Computed values

When Y6SbAs3Se2 (C2/m) is calculated with r2SCAN+rVV10, the density of states at the Fermi level with spin-orbit coupling is 0.29 per eV per atom.
When AgPb(CO3)2 (C2/c) is calculated with r2SCAN shifted to the HSE06 gap, the n(0) is 2.61, the high-frequency relative permittivity is 6.82, the RI at 589 nm is 1.49, the long-wavelength birefringence is 1.151, the birefringence (λ = 589 nm) is 0.293 and the direct-transition absorption onset at α = 1 × 10⁴ cm⁻¹ is 1.49 eV.
We ran r2SCAN+U on K3PuI6 (P21/c) and found that its Pu local moment is 4.93 μ_B.
When Ho2SiAt2 (R-3m) is calculated with r2SCAN+rVV10 shifted to the HSE06 gap (remark: 4f levels left out), the calculated energy difference ΔE (absorption onset minus band gap) is 0.50 eV, the direct-transition absorption onset at α = 10 × 10⁴ cm⁻¹ is 0.92 eV and the ideal solar cell efficiency η (thickness L = 0.5 μm, direct absorption) is 6.2 %.
We ran r2SCAN+rVV10 on TlAuI3 (C2/m) and found that its c-axis hole effective mass is 0.45 mₑ, its hole mass along the b-axis is 0.60 mₑ and its hole effective mass perpendicular to the bc plane is 1.7 mₑ.
When Ba3V4S13 (C2/c) is calculated with HSE06, the calculated minimum direct band gap is 1.94 eV and the calculated band gap including spin-orbit coupling is 1.90 eV.
We ran r²SCAN on YBi2InO6 (P2_1/c) and found that its energy above the hull (EAH) is 57 meV per atom, its cohesion energy is 4.85 eV per atom, its volumetric mass density is 8.29 g/cc and its heat of formation with spin-orbit effects included is -1.943 eV per atom.
We ran r²SCAN on potassium metaarsenate (P2_12_12_1) and found that its energy offset between the first and second valence bands is 0.00 eV.
We ran r2SCAN+rVV10 on Te6O11Br2 (Cmcm) and found that its effective mass of electrons is 1.20 mₑ.
We ran r²SCAN on Al2PuCmO6 (Cm) and found that its energy above the hull (EAH) is 5 meV per atom, its cohesion energy is 6.57 eV per atom, its volumetric mass density is 10.08 g/cc, its total magnetic moment is 2 μB per formula unit and its heat of formation with spin-orbit effects included is -3.424 eV per atom.
When Sc3NiRh2In3 (P-62m) is calculated with r²SCAN, the V_zz at the Sc nucleus is 2.08 ×10²¹ V/m², the η_Q(Sc) is 0.14, the magnitude of the Sc quadrupole coupling constant is 11.1 MHz, the highest Sc NQR frequency is 2.37 MHz, the V_zz at the Ni nucleus is 3.37 ×10²¹ V/m² and the η_Q(Ni) is 0.00.
When Ti3Mo2Pt (P4/mmm) is calculated with r²SCAN, the density of states at the Fermi level with spin-orbit coupling is 0.95 per eV per atom.